Within r²SCAN, CuPd₃ [No. 221] is found to have a root-mean-square displacement of Pd along one axis at 298 K of 0.076 Å and a root-mean-square displacement of Cu along one axis at 298 K of 0.084 Å.